First-principles data

Task: estimate the rev-vdW-DF2 result for an ordered monolayer of the amine C18H39N (R-NH2 → RNH2*, R = octadecyl) on bare Cu2O(111) (3.23 molecules per nm², 1 per cell) (remark: a non-stoichiometric surface may be more stable; includes a rearrangement of the surface).
Answer: N_gauche in the tails 0 per cell, average number of bonds formed with the substrate 1 per molecule and d(N_mol–Cu_surf) 1.93 angstrom

Q: What does ωB97M-V//ωB97X-D3(BJ) give for the gas-phase dissociative ionization e⁻ + Mo(NtBu)Me → MoMe + NtBu⁺ (rearranged) + 2 e⁻ (remark: not checked against measurements)?
A: The thermodynamic threshold energy at 0 K is 10.12 eV.